According to HISS+SOC, a two-dimensional crystal of monoclinic ordered MoS0.5Te1.5 [C2/m] (N = 2 layers) has a calculated bandgap energy of 1.1 eV.